Simulation summary

low quartz (silica), silver interstitial, lowest-energy configuration for each charge state | DD-r²SCAN (remark: the supercell may bias an open shell's anisotropy; not checked against measurements) | lowest eigenvalue of the elastic dipole tensor in charge state +2, with the Fermi level at the VBM (positive for lattice expansion): -0.8 eV | intermediate principal value of the force dipole tensor (elastic dipole, positive for dilation of the crystal) in the +2 charge state, EF at the valence band top: -0.3 eV | largest principal value of the elastic dipole tensor in charge state +2 with the Fermi level at the VBM (positive for lattice expansion): 5.8 eV
monoclinic IGZO [#10], substitutional aluminum on the gallium site neighboring a fluorine interstitial, Ga and Zn ordered in rows, charge +2, spin 3/2, about C1 symmetry, nucleus: Ga with 5 O at 1.89 to 2.10 Å, 4.38 Å from the atom with the most spin | r²SCAN on HSE06 geometries | ⁶⁹Ga quadrupolar coupling constant CQ: 10.4 MHz | ∫(ρ↑ − ρ↓) dV over the atom's Voronoi cell: -0.011 electrons